First-principles data

With r2SCAN+rVV10, we obtain for tetragonal Sr2InO3Br (P4/nmm) a theoretical least direct gap of 3.54 eV.
With hybrid DFT (HSE06), we obtain for LiPbBrCl2 (Cmcm) a theoretical least direct gap of 4.65 eV, a theoretical band gap with spin-orbit coupling of 3.98 eV and a theoretical least direct gap with spin-orbit coupling of 4.04 eV.
Calculations on Mn2HfF8 (C2/m) with hybrid DFT (HSE06) yield a theoretical least direct gap of 5.88 eV and a theoretical band gap with spin-orbit coupling of 5.81 eV.
With hybrid DFT (HSE06), we obtain for monoclinic Cs2CuPu3O12 (C2/m) a theoretical least direct gap of 0.10 eV.
Calculations on monoclinic Tl2V3Br8 (C2/m) with hybrid DFT (HSE06) yield a theoretical least direct gap of 3.39 eV and a theoretical band gap with spin-orbit coupling of 3.24 eV.
Calculations on Na2TiF6 (P321) with DFT (r2SCAN) yield a theoretical least direct gap of 5.54 eV.
Calculations on orthorhombic Ce3ZnS6 (Cmc21) with hybrid DFT (HSE06) yield a theoretical least direct gap of 1.36 eV.
With hybrid DFT (HSE06), we obtain for monoclinic K2Ag2SrCl6 (C2/m) a theoretical least direct gap of 4.51 eV and a theoretical band gap with spin-orbit coupling of 4.38 eV.
Calculations on tetragonal Hf2ZrPd4Sb4 (I-42m) with hybrid DFT (HSE06) yield a theoretical least direct gap of 1.25 eV, a theoretical band gap with spin-orbit coupling of 0.92 eV and a theoretical least direct gap with spin-orbit coupling of 1.22 eV.
With r2SCAN+rVV10, we obtain for tetragonal Rb2MnSnS4 (I-4) a theoretical least direct gap of 1.87 eV and a theoretical band gap with spin-orbit coupling of 1.81 eV.
Calculations on tetragonal Li2BaSnTe4 (I-42m) with hybrid DFT (HSE06) yield a theoretical least direct gap of 1.22 eV, a theoretical band gap with spin-orbit coupling of 1.21 eV and a theoretical least direct gap with spin-orbit coupling of 1.21 eV.
Calculations on hexagonal Ba3Sc2TeO9 (P63mc) with hybrid DFT (HSE06) yield a theoretical least direct gap of 4.97 eV, a theoretical band gap with spin-orbit coupling of 4.97 eV and a theoretical least direct gap with spin-orbit coupling of 4.97 eV.
Calculations on BaH2P2O6·2H2O (C2221) with DFT (r2SCAN) yield a theoretical least direct gap of 6.40 eV.
With r2SCAN+U+rVV10, we obtain for monoclinic cesium trichlorochromate(II) (C2/c) a theoretical least direct gap of 1.60 eV.
Calculations on orthorhombic KHSiO3 (Cmce) with hybrid DFT (HSE06) yield a theoretical least direct gap of 6.72 eV and a theoretical band gap with spin-orbit coupling of 6.63 eV.
Calculations on He2CaZrF6 (Fm-3m) with DFT (r2SCAN) yield a theoretical least direct gap of 7.69 eV.
With hybrid DFT (HSE06), we obtain for orthorhombic PbLuCuSe3 (Cmcm) a theoretical least direct gap of 2.14 eV, a theoretical band gap with spin-orbit coupling of 1.49 eV and a theoretical least direct gap with spin-orbit coupling of 1.84 eV.
With hybrid DFT (HSE06), we obtain for cubic TlCeF6 (Fm-3m) a theoretical least direct gap of 1.35 eV and a theoretical band gap with spin-orbit coupling of 1.08 eV.
With hybrid DFT (HSE06), we obtain for ZrTeS4 (Pmn21) a theoretical least direct gap of 1.65 eV, a theoretical band gap with spin-orbit coupling of 1.54 eV and a theoretical least direct gap with spin-orbit coupling of 1.54 eV.
Calculations on triclinic Li3V(PO4)2 (P-1) with hybrid DFT (HSE06) yield a theoretical least direct gap of 3.45 eV.
Calculations on K2LiGaBi2 (Ibam) with hybrid DFT (HSE06) yield a theoretical least direct gap of 0.64 eV and a theoretical band gap with spin-orbit coupling of 0.00 eV.
With hybrid DFT (HSE06), we obtain for orthorhombic LaYbS3 (Pnma) a theoretical least direct gap of 2.08 eV.
With hybrid DFT (HSE06), we obtain for C8H16CuIN4S2 (C2/c) a theoretical least direct gap of 4.39 eV, a theoretical band gap with spin-orbit coupling of 4.34 eV and a theoretical least direct gap with spin-orbit coupling of 4.34 eV.
With hybrid DFT (HSE06), we obtain for monoclinic CuMgMn3O8 (Cm) a theoretical least direct gap of 2.65 eV.